{"compound": "carbon atom occupying an interstitial hole at the (111) twin grain boundary in MnP-type NiSi", "system": "A = 1.14 nm² per solute", "method": "RPBE", "remark": "not checked against measurements; the cut leaves faces that lie above the crystal's plain ones", "Rice-Wang change in work of separation per solute atom, solute at its most stable site on either fracture surface (negative if embrittling) [eV]": -0.76}
{"compound": "rutile magnesium difluoride", "space_group": "P4₂/mnm", "system": "Sn on the Mg site, at the chemical-potential limit giving the lowest formation energy, Δμ(Sn) = 0 eV, Δμ(Mg) = -4.31 eV (elemental references)", "method": "r2SCAN with HSE06 band edges", "remark": "not checked against measurements", "E_f(q = +1, E_F = E_VBM) [eV]": -2.73, "E_f(q = 0, E_F = E_VBM) [eV]": 1.75, "E_f(q = -1, E_F = E_VBM) [eV]": 10.79, "E_f(q = -2, E_F = E_VBM) [eV]": 20.46, "defect formation energy E^f for a mid-gap Fermi level [eV]": 1.75}
{"compound": "cubic Nb (columbium)", "space_group": "Im-3m", "system": "Ru at a substitutional site", "method": "PBEsol on r2SCAN geometries", "remark": "not checked against measurements", "Ru defect formation energy (reference: elemental bulk Ru) [eV]": -0.97}
{"compound": "Ta((CH3)3CN)(N(CH3)2)2N adsorbed on N-terminated ε-TaN(10-11)", "method": "rev-vdW-DF2", "intra-adsorbate C–H bond length [Å]": 1.14}
{"compound": "fcc Cu(111) / 4 atomic planes of CsCl-type RuAl(110) / fcc Cu(111) junction", "system": "stack order bottom-up, domain matching of 18:8:18 surface cells, strains within 1.6%, close-packed directions coincident, electrodes aligned", "method": "r²SCAN", "remark": "this method missed its lab check; an idealized interface; it has moments that may be an artifact", "adhesion energy per unit area at the upper Cu/RuAl interface [J m-2]": 3.15}
{"compound": "polar o-Hf₀.₅Zr₀.₅O₂ co-doped on the cation sublattice with Y (12.5%) and Ta (12.5%)", "system": "unstressed, a single quasi-random Hf₁₂Zr₁₂Y₄Ta₄O₆₄ supercell, uniform P reversal in which polar and spacer layers trade places", "method": "HSE06 on r2SCAN+rVV10 geometries", "remark": "not checked against measurements; may be too low, as this method's own top may lie elsewhere; another path to the same state is lower", "ΔE_sw (switching barrier) [meV per formula unit]": 25.6}
{"compound": "gaseous MgEt(OH)", "system": "name: ethyl(hydroxo)magnesium", "method": "B2GP-PLYP-D3(BJ)//ωB97X-D3(BJ)", "remark": "not checked against measurements", "vertical ionization energy [eV]": 8.96, "IP_ad [eV]": 8.22, "adiabatic electron affinity E_ea [eV]": 0.16, "vertical detachment energy (VDE) of the anion [eV]": 0.62}
{"compound": "scission of surface-bound CH₂CO into surface-bound CH₂ and CO on Mo(111)", "method": "optB88-vdW//rev-vdW-DF2", "remark": "not checked against measurements", "reaction energy with each species adsorbed separately [eV]": 0.13}
{"compound": "trigonal W₂C (tungsten hemicarbide)", "space_group": "P-31m", "system": "dissolved Mo, chemical potentials bounded by the elemental phases or spontaneous vacancy formation, competing compounds not considered", "method": "RPBE on r2SCAN geometries", "remark": "the same calculation in r2SCAN missed its lab check", "activation energy for W-vacancy-mediated diffusion at equilibrium under W-rich conditions, referenced to the most stable site [eV]": 4.09, "equilibrium activation energy Q for diffusion via W vacancies in the C-rich limit, measured from its lowest-energy site [eV]": 4.04}
{"compound": "gas-phase dissociative electron attachment e⁻ + Ni(MeCp)(OH) → Ni(OH) + MeCp⁻", "method": "r2SCAN-D4//ωB97X-D3(BJ)", "remark": "not checked against measurements", "thermochemical threshold at 0 K [eV]": 2.11}
{"compound": "hexagonal LaIr₅", "space_group": "P6/mmm", "system": "r2SCAN-relaxed structure", "method": "GGA-PBEsol", "Sharvin conductance per unit area through the (0001) plane [×10¹⁵ S/m²]": 1.13, "Sharvin conductance per unit area through the (10-10) plane [×10¹⁵ S/m²]": 0.819, "Sharvin conductance per unit area through the (11-20) plane [×10¹⁵ S/m²]": 0.840, "Sharvin conductance per unit area through the (10-11) plane [×10¹⁵ S/m²]": 1.06}
{"compound": "gaseous GaH2I", "system": "name: dihydridoiodogallium", "method": "B2GP-PLYP-D3(BJ)//ωB97X-D3(BJ)", "vertical ionization energy [eV]": 9.56}
{"compound": "the transition state of the gas-phase oxidative addition NbCp(CO)3 + SiH4 → NbH(SiH3)Cp(CO)3", "system": "singlet path, step 2 of 2", "method": "ωB97X-D3(BJ)", "absolute frequency of the imaginary mode [cm-1]": 209, "total Hirshfeld charge of the reactant 1 fragment [e]": 0.14}
{"compound": "Mg-Zr co-doped wurtzite GaN with 8.33% Mg and 8.33% Zr on the cation sites", "system": "(0001) epitaxial film, -2% biaxial strain, alloy modeled by one Ga₄₀Mg₄Zr₄N₄₈ SQS", "method": "r2SCAN+rVV10", "remark": "not checked against measurements", "a-axis lattice constant [Å]": 3.168, "unit-cell dimension along the c axis [Å]": 5.261}
{"compound": "a-TiO₂ slab with 4.1 surface OH per nm²", "system": "(benzene)(1,3-cyclohexadiene)ruthenium adsorbed, surface cell area 1.46 nm²", "method": "transition-state theory on optB88-vdW//r2SCAN+rVV10", "remark": "not checked against measurements; one patch of a glass that a learned potential made", "Arrhenius activation energy of molecular desorption at 250 °C [eV]": 1.15, "common logarithm of k_des in s⁻¹ for the molecularly adsorbed species leaving intact at 150 °C": 4.1, "common logarithm of k_des in s⁻¹ for the molecularly adsorbed species leaving intact at 250 °C": 6.7, "common logarithm of k_des in s⁻¹ for the molecularly adsorbed species leaving intact at 350 °C": 8.5, "common logarithm of k_des in s⁻¹ for the molecularly adsorbed species leaving intact at 450 °C": 9.8}
{"compound": "dissociation of Ru(C₄H₆)(CO)₃⁺ into Ru(C₄H₆)(CO)₂⁺ and CO in the gas phase", "system": "ligand: butadiene", "method": "ωB97M-V//ωB97X-D3(BJ)", "remark": "not checked against measurements; far from the other functionals", "ΔE_diss(0 K) [eV]": 1.07}
{"compound": "gas-phase dissociative ionization e⁻ + Si(vinyl)Cl → SiCl⁺ + C2H3 + 2 e⁻", "method": "ωB97M-V//ωB97X-D3(BJ)", "remark": "not checked against measurements", "thermochemical threshold at 0 K [eV]": 10.78}
{"compound": "substitutional F at the O site in a-InGaZnO with In:Ga:Zn = 3:1:1", "system": "at an O position whose bonds measured 1.85 and 1.95 Å to Ga and 2.16 Å to In before the defect was introduced", "method": "HSE06 (relaxed in HSE06)", "remark": "a learned potential made the glass; not checked against measurements; one site in one model", "reaction energy for filling the oxygen vacancy with ½F₂ (charge state 0 → +1, Fermi level at the CBM, negative if favorable) [eV]": -5.58, "reaction energy for filling the oxygen vacancy with ½F₂ (charge state +2 → +1, Fermi level at the CBM, negative if favorable) [eV]": -3.25}
{"compound": "reaction of [Hf(OH)₄(H₂O)₂] with NH₂OH in water to give [Hf(NH₂O)(OH)₃(H₂O)₂] and H₂O", "system": "ligand, in any protonation state: hydroxylamine", "method": "DLPNO-CCSD(T)/CBS//B3LYP-D4 plus ωB97M-V/SMD solvation with no outer waters", "remark": "not checked against measurements, and ωB97M-V/SMD's mean absolute error on binding constants is 8.1 log units", "log K value for the reaction at 25 °C": 3.1}
{"compound": "a bilayer of H-WSTe (Te-W-S from the bottom) on WSe2 midway between AbA BcB and AbA CaC stacking", "system": "sites lettered from the bottom, anions in capitals, strained to a common lattice", "method": "optB86b-vdW", "remark": "not checked against measurements", "potential step (top vacuum minus bottom vacuum) [mV]": -1313.7}
{"compound": "polar Pca2_1 Hf₀.₅Zr₀.₅O₂(001) slab between the Ti faces of two TiN(111) electrodes shorted together", "system": "8 cation planes thick, ordered alloy, rock-salt TiN strained to fit the film, abrupt single-domain model, polarization counted from cubic fluorite, with 1/6 O removed for each outermost cation at its top interface", "method": "PBEsol with a finer k-mesh on r2SCAN+rVV10 geometries", "remark": "not checked against measurements", "energy difference between polarization states (up minus down) [J m-2]": 0.14}
{"compound": "bare NiAl(110)", "system": "surface Al atom (bonded to 6 Ni and 4 Al, and to N of the adsorbate; level with the adsorbate-free surface's top heavy atom) beside intact adsorbed Co(CO)3(NO), coverage 1.08 per nm²", "method": "r2SCAN on r2SCAN+rVV10 geometries", "ground-state q_Bader(Al) [e]": 1.82, "QTAIM charge of Al in the presence of the core hole, including the hole's charge [e]": 0.58}
{"compound": "the reactant complex of the gas-phase ligand exchange AlCl3 + Al(CH3)3 → Al(CH3)Cl2 + Al(CH3)2Cl", "system": "singlet", "method": "PBE0-D3(BJ)//ωB97X-D3(BJ)", "remark": "not checked against measurements", "H − H(separated reactants) at 298 K [kJ mol⁻¹]": -57.6}
{"compound": "decomposition of adsorbed SiF₂N(CH₃)₂ to adsorbed N(CH₃)₂ and adsorbed SiF₂ on Co/Si-terminated CoSi(100)", "method": "rev-vdW-DF2", "remark": "not checked against measurements", "reaction energy with each species adsorbed separately [eV]": 0.59}
{"compound": "Si3Ge (P-4m2) with In on 2.08% of the Ge sites (2.5×10²⁰ cm⁻³)", "system": "ordered alloy, periodic array of neutral dopants, at the undoped r2SCAN lattice, no spin-orbit coupling", "method": "TASK on r2SCAN geometries", "remark": "the same calculation in HSE06 missed its lab check", "rigid-band optical mass of the undoped host at the same hole density [m₀]": 0.286, "unscreened plasma energy of the undoped host in the rigid-band approximation at the same hole concentration [eV]": 1.10}
{"compound": "bare W(110)", "system": "tetrakis(dimethylamido)hafnium adsorbed on a full inhibitor layer of hexamethyldisilazane (bound by SiMe3(NHSiMe3) → Si2C6H18N* + ½ H2; 2.0 per nm²), 1.48 nm² cell, gas at 10 Pa", "method": "transition-state theory on optB88-vdW//r2SCAN+rVV10", "remark": "not checked against measurements; with estimated vibrations", "log10 of the equilibrium fractional coverage by the intact molecule at 250 °C, ignoring reactions": -8.5}
{"compound": "bare AlN(10-10)", "system": "surface Al atom (bonded to 3 N, and to Cl of the adsorbate; 0.1 Å below the adsorbate-free surface's top heavy atom) beside reacted SiH2Cl2 (split into ClH2Si (on Al and N) and Cl (on Al)), coverage 1.08 per nm²", "method": "HSE06 ΔSCF on r2SCAN+rVV10 geometries", "remark": "its lab check passed, but had no case like this; its calibration, in a metal, may not carry over; other products may be lower", "Al 2p3/2 BE (vs. E_vac of the adsorbate-free surface, one-point calibration to experiment) [eV]": 77.90}
{"compound": "cubic Sc₃TlB", "space_group": "Pm-3m", "system": "r2SCAN-relaxed structure", "method": "LAK", "mean Fermi velocity v_F [×10⁵ m/s]": 3.24}
{"compound": "β-Si₃N₄(0001) surface with 6.0 NH₂/nm² and 6.0 NH/nm²", "system": "reaction N-H* + Ru(EtCp)(dmpd) → N-Ru(EtCp)* + Hdmpd (first ligand exchange; dmpd = 2,4-dimethylpentadienyl), 1.50 nm² supercell", "method": "HSE06-D3(BJ)//r2SCAN+rVV10", "remark": "not checked against measurements", "energy of adsorption before reaction, with negative values for bound states [eV]": -0.80, "reaction energy from separated reactants to separated products [eV]": 1.18, "overall reaction energy at the best site found, separated reactants to separated products [eV]": 1.06, "pre-desorption reaction energy, from separated reactants to adsorbed products [eV]": 0.69, "ΔE_des of the gaseous product [eV]": 0.49}
{"compound": "H₂ adsorbed on the Ru(0001) surface at an ethylbenzene precoverage of 1.9 nm⁻²", "system": "1.59 nm² cell, PhEt: ethylbenzene", "method": "rev-vdW-DF2", "remark": "this method missed its lab check on clean surfaces; an adsorbed state may be short-lived; it may split as it lands; the clean surface's cell may differ in width", "shift in adsorption energy vs. the clean surface (positive if weaker) [eV]": 0.11}
{"compound": "gas-phase dissociation Mg(vinyl)2 → Mg(vinyl) + C2H3", "method": "CCSD(T)//ωB97X-D3(BJ)", "remark": "not checked against measurements", "bond dissociation energy D_0 [eV]": 3.12}
{"compound": "all-amorphous HfO₂-on-Al₂O₃ stack", "system": "O atom (bonded to 3 Hf at 2.05 to 2.14 Å; 3.8 Å from the defect's centre; 4.1 Å into the amorphous HfO2 from the interface) at interstitial H (charge -1; 4.2 Å into the amorphous HfO2 from the interface) in a stack", "method": "HSE", "remark": "one small model of the interface; includes a wider rearrangement of the stack", "ground-state intrinsic atomic orbital charge q_IAO of O [e]": -0.76}